{"compound": "a-InGaZnO4 (cooling rate 270 K/ps)", "system": "Zn atom (bonded to 3 O at 1.88 to 1.94 Å), quenched, defect-free, sample ID 6", "method": "LAK on r²SCAN geometries", "remark": "such values missed their lab check; a learned potential made the glass", "⁶⁷Zn quadrupolar coupling constant C_Q [MHz]": 49.3}